Task: estimate the HSE06 on r2SCAN geometries result for a Zn atom (bonded to 4 O; 3.64 Å from the defect) at interstitial H (charge -1; as a hydroxyl; nearest metals In at 2.5 Å, Ga at 2.6 Å, Ga at 2.7 Å, In at 2.8 Å and Ga at 2.9 Å) in amorphous InGaZnO4 (remark: such values missed their lab check; a learned potential made the glass; metals trap two of the electrons, and in HSE06 such forms are almost never as stable as charge +1).
Answer: ⁶⁷Zn C_Q -23.2 MHz